Formula	Case	Method	Average volume per atom [Å³/atom]
D022 niobium trialuminide	+2% axial strain in the [110] direction	DFT (PBE)	16